DFT results

At the PBEsol on HSE06 geometries level, a substitutional F impurity at the O site neighboring a substitutional N impurity at the O site (F$_{O}$–N$_{O}$) in hexagonal La$_2$O$_3$ (charge -1, spin 1/2, on the O site with 6 La at a mean 2.73 Å and the O site with 4 La at a mean 2.39 Å, about Cs symmetry, nucleus: La with 6 O at 2.37 to 2.97 Å and 1 N at 2.40 Å, 3.82 Å from the atom with the most spin) (remark: hardly checked against measurements for such a metal; this charge is never the stable one; the defect's images may have set the spin's place; the orbital term is left out, and may be large; the isotropic part lacks core polarization) shows a ¹³⁹La isotropic hyperfine coupling constant of 1.55 MHz and a lanthanum-139 axial hyperfine parameter b (with A∥ = a + 2b) of 5.39 MHz.
According to DD-PBE0 on HSE06 geometries, a substitutional La impurity at the Hf site (La$_{Hf}$) in zircon-type HfSiO$_4$ (charge 0, spin 1/2, about C1 symmetry, nucleus: La with 8 O at 2.30 to 2.48 Å, part of the defect, 4.85 Å from the atom with the most spin) (remark: the defect's images may have set the spin's place; the isotropic part lacks core polarization) has a ¹³⁹La isotropic hyperfine coupling constant of 12.4 MHz and a lanthanum-139 axial hyperfine parameter b (with A∥ = a + 2b) of 7.47 MHz.